DFT results

r²SCAN+rVV10 gives Cd5Te4Cl2 (C2/c) a net magnetic moment μ of 0.00 μ_B/atom. r²SCAN+rVV10 gives Na2Tl2P2S6 (C2/m) a formation energy of -0.74 eV atom⁻¹. r²SCAN gives Al4LiNi2 (R-3m, no. 166) a net magnetic moment μ of 0.00 μ_B/atom. HSE06 gives CdF6Pt (R-3, no. 148) a calculated direct gap Eg^dir of 4.45 eV. r²SCAN+D4 gives Lu2AgCuSe4 (Pmn21) a formation energy of -1.34 eV atom⁻¹. r²SCAN predicts that Ba5Ga5Pb (P-6m2, no. 187) has a net magnetic moment μ of 0.00 μ_B/atom. r²SCAN+D4 predicts that AlOCl (Pmmn) has a minimum optical vibrational frequency of 125 cm^-1, a highest phonon frequency at Γ with the non-analytical term correction of 818 cm^-1, a total width of the hyperbolic bands of 462 cm^-1 and a frequency of the softest polar mode of 169 cm^-1. HSE06 predicts that mercury titanate (HgTiO3) (R3c, no. 161) has a calculated direct gap Eg^dir of 2.79 eV. PBE0 predicts that CAS2 (CaAl2Si2O8) (P-3c1, no. 165) has a calculated band gap of 7.39 eV. linear response in PBEsol predicts that PdTeSe (P3m1) has an electron-phonon coupling parameter λel-ph of 0.49. r²SCAN predicts that NiPtInSb (P3m1) has a crystal density of 10.89 g cm⁻³, a decomposition energy (negative if stable) of 30 meV atom⁻¹, a cohesive energy Ec of 4.23 eV atom⁻¹ and a DOS at EF of 0.43 per eV per atom. HSE06 gives Cl5CuLi4 (R3m, no. 160) a calculated band gap of 3.77 eV. r²SCAN+rVV10 predicts that F6MgPb2 (P-3m1, no. 164) has a crystal density of 7.94 g cm⁻³, a decomposition energy (negative if stable) of 52 meV atom⁻¹ and a cohesive energy Ec of 4.46 eV atom⁻¹. r²SCAN+rVV10 gives ClF2Rb (R-3m, no. 166) a mean atomic volume of 24.9 Å³/atom. r²SCAN+rVV10 predicts that In4SSeTe4 (P3m1, no. 156) has an electron band mass of 0.42 m_e. isotropic Eliashberg theory in r²SCAN gives N3OTi4 (R-3m, no. 166) an isotropic Migdal–Eliashberg critical temperature of 14.2 K.